Computed values

Rb2MnCl5 (rubidium manganese chloride) (No. 123) by r2SCAN linear response => linear-response magnon bandwidth W 34 meV, Curie-Weiss temperature from linear response -237 K, spin-wave speed c from linear-response exchange parameters 25.3 km s⁻¹
Ta4Pt5Si3 (Pm) by GGA-PBE => net spin moment 0.00 μ_B/atom